Computed values

compound, symmetry, theory, net spin moment [μB per atom]
Ag2MgGeS4, P-42m, r²SCAN, 0.0